DFT results

Q: What does r2SCAN+rVV10 give for RaErAgTe3 in Cmcm, no. 63 (remark: 4f levels left out)?
A: The calculated band gap is 1.06 eV.

Task: estimate the r2SCAN+rVV10 result for Ca4Sb3 in I-43d.
Answer: calculated band gap 0.00 eV

Q: What does r2SCAN meta-GGA give for Ta2SiH in I4/mcm, no. 140?
A: The energy of formation is -0.50 eV per atom.

Task: estimate the r2SCAN meta-GGA result for LaZnSi in I-4m2, no. 119.
Answer: colour CIELAB (L*) 74, colour CIELAB (a*) 1, colour CIELAB (b*) 1 and colour CIELAB (C*) 1

Task: estimate the r2SCAN+rVV10 result for ZrV2Te6 in C2/m.
Answer: electrons per atom (filled shells, Zr 4d) 3.0, electrons per atom (filled shells, V 3d) 3.8, band centre from the Fermi level (filled shells, V 3d) -1.53 eV, electrons per atom (filled shells, Te 5s) 1.8, band centre from the Fermi level (filled shells, Te 5s) -10.94 eV and electrons per atom (filled shells, Te 5p) 4.3

Task: estimate the r2SCAN meta-GGA result for Co5Rh in Cmmm, no. 65.
Answer: magnetisation 1.77 T and spin polarisation at Fermi level -59 %

Q: What does r2SCAN meta-GGA give for EuGaTeO6 in P-31c, no. 163?
A: The volume is 12.7 Å³ per atom.

Task: estimate the r2SCAN+rVV10 result for Cs2InP in Amm2, no. 38.
Answer: hole mass (along b) 0.92 m_e, hole mass (along a) 2.0 m_e and hole mass (along c) 26 m_e